r2SCAN+rVV10 gives a Si dangling bond (backed by three Si, a centre of the Pb family) near the interface of SiO2/Si0.75Ge0.25(110) strained to Si (0.9 Å into the Si0.75Ge0.25 from interface 1, total charge 0, reaction: Si• + NH3 → Si-NH2 + H) (remark: one path at one site in one model; the bonds that change differ from those named; the released atom ends up bonded, not free; not checked against measurements) a saddle-point energy relative to the neutral dangling bond and NH3 at infinite separation of 0.50 eV.